Simulation summary

Formula	Method	Ed − EF (outermost-layer Cu atoms) [eV]
Cu(111) under 1.5% of biaxial tension	r2SCAN+rVV10	-2.58